Simulation summary

HSE06 hybrid DFT run on Sr₂NiO₃Br in P4/nmm finished: density of states within about 0.4 eV of the Fermi level = 0.133 states/eV per atom, spin polarisation near the Fermi level = 73.30 %, largest spin moment on one atom = 1.063 μB
rVV10 run on In₂Ge₃S₃Te₃ in R3m finished: density of states within about 0.4 eV of the Fermi level = 0.264 states/eV per atom
DFT (PBEsol) run on V₅Ag₇ in C2/m finished: density of states within about 0.4 eV of the Fermi level = 0.900 states/eV per atom, spin polarisation near the Fermi level = 11.76 %, largest spin moment on one atom = 1.688 μB
r2SCAN meta-GGA run on W6Ni7 in R-3m finished: density of states within about 0.4 eV of the Fermi level = 1.024 states/eV per atom
r2SCAN meta-GGA run on PdNi₅ in C2/m, spin-paired calculation finished: density of states within about 0.4 eV of the Fermi level = 2.197 states/eV per atom
PBEsol+SOC run on TaMnSe₅ in P2₁/m, alternating spin-up and spin-down (010) planes finished: density of states within about 0.4 eV of the Fermi level = 0.346 states/eV per atom, largest spin moment on one atom = 3.341 μB, largest orbital moment on one atom, in size = 0.027 μB
HSE06 hybrid DFT run on Zr3PtPdNiAl3 in P-6 finished: density of states within about 0.4 eV of the Fermi level = 0.292 states/eV per atom
AM05 run on ordered Hf₀.₅Zr₀.₅TiAs in Cmcm finished: density of states within about 0.4 eV of the Fermi level = 0.591 states/eV per atom